According to r2SCAN, In2Mo3O12 in C2/c has a bulk modulus of 39 GPa.